First-principles data

crystal  case  theory  remark  stable charge with the Fermi level at the VBM of amorphous InGaZn4O7 [e]  stable charge with the Fermi level at the CBM of amorphous InGaZn4O7 [e]
interstitial O near the interface of amorphous HfO2 on amorphous InGaZn4O7  1.0 Å into the amorphous InGaZn4O7 from interface 2, bonded to 2 O at charge +2, bonded to 2 Hf + 1 Zn at charge -2  DFT-HSE06  one site in one model; shallow levels aren't counted; includes a wider rearrangement of the stack; the defect moves or rebonds away from this site; its depth differs with its charge  2  -2